Simulation summary

compound & symmetry & functional & formation enthalpy [eV/atom] \\
\hline
MoPt & P4/nmm & LDA & -0.2 \\